Computed values

| Compound | Space group | System | experiment | Method | Remark | Result |
|---|---|---|---|---|---|---|
| ScSb₂Se₃SBr | #8 | - | - | r2SCAN+D3(BJ)-ATM | doubtful: it includes the strain energy of another functional's geometry | mixing energy relative to ScSb₂S₄Br and ScSb₂Se₄Br in the C2/m structure -7.780 meV/atom |
| InAl₃Cd₂O₈ | #166 | - | - | r2SCAN | - | E_f -2.43 eV per atom |
| Hg₂Cd₃S₃Se₂ | #160 | - | - | PET-OMat-S (machine-learned potential) | - | bulk modulus K 48 GPa |
| La₂SrSe₃ | #164 | - | - | PET-OMat-S (machine-learned potential) | - | bulk modulus K 55 GPa |
| Pt₂PbSrBa₂O₆ | #8 | biaxially strained by -1.6% in the (010) plane | - | SevenNet-l3i5 (machine-learned potential) | - | lowest optical phonon frequency at Γ (imaginary shown as negative) -29.20 cm⁻¹ |
| ZnWO4 | P2/c | +2.4% uniaxial strain along [001], other dimensions held | unstrained ZnWO4 (wolframite, P2/c): highest zone-centre phonon = 906.9 cm⁻¹ (highest Raman-active mode (Ag); infrared modes not listed, Raman spectroscopy) | r2SCAN | without LO-TO splitting | highest optical phonon frequency at Γ 889 cm⁻¹ |
| Zn₂Mg₃Se₅ | #119 | - | - | r2SCAN | - | mean clamped-ion dielectric constant 4.997; isotropically averaged refractive index n(λ → ∞) 2.235; refractive index difference n_e − n_o -0.042 |
| TiSi3C4 | P3m1 | at 5 GPa | - | mBEEF | - | computed minimum direct band gap 1.704 eV |